Computed values

According to r²SCAN, a neutral vacant gold site (site 3 of 3) in Ca2MgAu4Ga3 (P-4m2) (30-atom simulation cell, with respect to the elemental phases) has a defect formation enthalpy ΔH_f of 1.70 eV.